Calculated properties

PbSi₇C₂Ge₆ [Imm2, #44], +0.8% [001] uniaxial strain
functional: DFT (r2SCAN)
length of lattice vector a: 7.370 Å
lattice parameter b: 7.544 Å
cell parameter along the c axis: 10.92 Å
calculated density: 4.725 g/cm^3
mean nearest-neighbour distance: 2.199 Å
shortest Si nearest-neighbour distance: 1.979 Å

NiFeHfSi₂ [I4̄m2, #119], under uniaxial strain of -2.4% in the [001] direction, other dimensions fixed
functional: N12-SX
mean density of states in a window of roughly ±0.2 eV centred on EF: 0.254 states/eV per atom

ordered Zn₁.₅Cd₀.₅BiPN₄ [P1, #1], keeping the Zn₃CdIn₂P₂N₈ lattice
functional: hybrid DFT (HSE06)
theoretical E_gap: 2.05 eV

CdZnSSe [P3m1]
functional: DFT (PBEsol)
volume per atom: 23.5 Å^3/atom

FeMnYSi₂ [I4̄m2, #119]
functional: DFT (PBEsol)
mean density of states in a window of roughly ±0.4 eV centred on EF: 0.641 states/eV per atom
spin polarization around the Fermi energy: -28.77 %
largest local magnetic moment (spin contribution): 2.066 μ_B

ordered W₀.₂Mo₀.₈C [P6̄m2, #187]
functional: AM05
mean density of states in a window of roughly ±0.2 eV centred on EF: 0.206 states/eV per atom

CdMg₂O₃ [Immm, #71]
functional: DFT (PBEsol)
minimum optical phonon frequency ω_min at the Γ point (imaginary modes negative): 128.7 cm-1
direction-averaged optical dielectric constant: 4.246
zero-frequency electronic refractive index (directional average): 2.061

ZnLiAgTe₂ [P3m1, #156]
functional: mBJ+SOC
theoretical E_gap: 1.16 eV

MoTiZr [P3m1, #156]
functional: DFT (PBEsol)
ρ(300 K): 47.5 uOhm cm

Ca₂Ba₂As₂O [I4/mmm, #139]
functional: MACE-MPA-0 (machine-learned potential)
volume per atom: 27.7 Å^3/atom

RhTi₄ [R3̄m, #166]
functional: HSE12s
theoretical E_gap: 0.00 eV

ordered Pd₅Mg₀.₅Zn₀.₅ [C2/m, #12]
functional: DFT (r2SCAN)
theoretical E_gap: 0.00 eV

Ba3Zr2PbO9 [P-3m1], -2.25% biaxial strain in the (0001) plane, other dimensions held
functional: DFT (r2SCAN)
εs: 33.2

WP [I4₁md, #109]
functional: TPSS
mean density of states in a window of roughly ±0.2 eV centred on EF: 0.532 states/eV per atom
average Fermi velocity: 4.789 10⁵ m/s

Be₂BaPAs [I4mm, #107]
functional: PET-OMAD-S (machine-learned potential)
isotropic shear modulus μ (Hill approximation): 33.67 GPa
Young's modulus E in the Hill approximation: 85.50 GPa
elastic modulus C11: 123.5 GPa
elastic modulus C12: 31.49 GPa
elastic modulus C13: 43.51 GPa
elastic modulus C33: 79.95 GPa

SnNiCuAgTe₄ [I4̄, #82]
functional: EV93
mean density of states in a window of roughly ±0.2 eV centred on EF: 0.716 states/eV per atom

V₄NbZr [F4̄3m, #216], +0.5% [111] uniaxial strain
functional: DFT (r2SCAN)
mean density of states in a window of roughly ±0.2 eV centred on EF: 1.811 states/eV per atom
E_strained − E_unstrained: -0.024 meV per atom
uniaxial stress (tension positive): -0.052 GPa

Ga₂Zn₂S₅ [P3̄m1, #164]
functional: BEEF-vdW
minimum optical phonon frequency ω_min at the Γ point (imaginary modes negative): -111.0 cm-1

TaMg₂N₃ [C2/c, #15]
functional: DFT (r2SCAN)
volume per atom: 12.2 Å^3/atom

ordered InP₀.₅Sb₀.₅ [R3m, #160]
functional: DFT-LDA
isotropic shear modulus μ (Hill approximation): 25.14 GPa
Young's modulus E in the Hill approximation: 65.50 GPa
elastic modulus C11: 92.13 GPa
elastic modulus C12: 39.82 GPa
elastic modulus C13: 32.53 GPa
elastic modulus C33: 104.3 GPa

ordered Mg₀.₇₅Cd₀.₂₅S [P4̄3m, #215], -1.5% [001] uniaxial strain
functional: DFT (PBEsol)
minimum optical phonon frequency ω_min at the Γ point (imaginary modes negative): 77.30 cm-1
lattice thermal conductivity at room temperature, averaged over x, y and z: 10.18 W/(m K)
phonon thermal conductivity κph in the plane normal to c at room temperature: 10.22 W/(m K)
c-axis lattice thermal conductivity at room temperature: 10.09 W/(m K)
direction-averaged lattice contribution to the thermal conductivity at room temperature with every element isotopically pure: 10.46 W/(m K)

Pb₂CdBeP₄ [I4̄, #82]
functional: DFT (PBEsol)
bulk modulus B: 63 GPa

Mo₃Ti [P4/mmm, #123]
functional: DFT (r2SCAN)
mean density of states in a window of roughly ±0.2 eV centred on EF: 0.705 states/eV per atom
average Fermi velocity: 5.765 10⁵ m/s
isotropic shear modulus μ (Hill approximation): 90.35 GPa
Young's modulus E in the Hill approximation: 238.9 GPa
elastic modulus C11: 392.5 GPa
elastic modulus C12: 152.7 GPa

Mo₄NbTi [P3̄m1, #164]
functional: PET-OMat-S (machine-learned potential)
formation enthalpy: -0.09 eV atom⁻¹